Calculated properties

Calculations on PdCs3H5 (space group P4/mbm) with r²SCAN yield a computed direct gap Eg^dir of 2.71 eV.
Calculations on Na4AsO5H (space group Pnma) with HSE06 yield a computed direct gap Eg^dir of 5.51 eV and a computed band gap in the presence of spin-orbit coupling of 5.49 eV.
With HSE06, we obtain for Sr2GeO4 (space group Fddd) a computed direct gap Eg^dir of 5.35 eV and a computed band gap in the presence of spin-orbit coupling of 5.23 eV.
With HSE06, we obtain for CrN (space group Cmcm) a computed direct gap Eg^dir of 2.46 eV.
Calculations on Nd2NI3 (space group C2/m) with HSE06 (remark: 4f levels left out) yield a computed direct gap Eg^dir of 2.14 eV, a computed band gap in the presence of spin-orbit coupling of 1.90 eV and a computed spin-orbit-corrected direct band-gap energy of 1.95 eV.
Calculations on Li12Na2KRbSi4O16 (space group I4/m) with r²SCAN yield a computed direct gap Eg^dir of 5.74 eV.
Calculations on CoCuLaBaO5 (space group P4mm) with HSE06 yield a computed direct gap Eg^dir of 2.74 eV.
With HSE06, we obtain for CsK2In3F12 (space group R-3m) a computed direct gap Eg^dir of 6.77 eV and a computed band gap in the presence of spin-orbit coupling of 6.64 eV.
With r2SCAN+rVV10, we obtain for PaCsOSe2 (space group P2_1/m) a computed direct gap Eg^dir of 2.25 eV and a computed band gap in the presence of spin-orbit coupling of 2.05 eV.
Calculations on BaN2H6S2 (space group P-1) with HSE06 yield a computed direct gap Eg^dir of 3.13 eV and a computed band gap in the presence of spin-orbit coupling of 2.86 eV.
Calculations on SrTeSe2 (space group Pm) with r2SCAN+rVV10 yield a computed direct gap Eg^dir of 1.10 eV and a computed band gap in the presence of spin-orbit coupling of 0.85 eV.
Calculations on SiAs4Te7 (space group P-3m1) with GW (G0W0@HSE06) yield a computed direct gap Eg^dir of 0.42 eV, a QP weight at the VBM of 0.77 and a renormalisation factor Z at the conduction-band minimum of 0.77.
With HSE06, we obtain for Sb3SeBr4Cl3 (space group P3m1) a computed direct gap Eg^dir of 2.78 eV, a computed band gap in the presence of spin-orbit coupling of 2.31 eV and a computed spin-orbit-corrected direct band-gap energy of 2.63 eV.
Calculations on VFe2Se3 (space group P2_1/m) with HSE06 yield a computed direct gap Eg^dir of 0.63 eV.
With GW (G0W0@HSE06), we obtain for HgAg2SiTe2Se2 (space group Fmm2) a computed direct gap Eg^dir of 1.03 eV, a QP weight at the VBM of 0.77, a renormalisation factor Z at the conduction-band minimum of 0.79, a computed band gap in the presence of spin-orbit coupling of 0.94 eV and a computed spin-orbit-corrected direct band-gap energy of 0.98 eV.
Calculations on Np2BiRb3Se6 (space group C2/m) with r2SCAN+rVV10 yield a computed direct gap Eg^dir of 1.34 eV and a computed band gap in the presence of spin-orbit coupling of 0.61 eV.